Computed values

compound; symmetry; case; theory; result
Bi2O2ClBr; P21/m; sheet, 2 layers; SevenNet-0+D3(BJ) (machine-learned potential); cleavage energy Ecl 0.38 J/m2
ordered InP0.75Sb0.25; I-42m; -; MACE-MPA-0 (machine-learned potential); E_form -0.18 eV per atom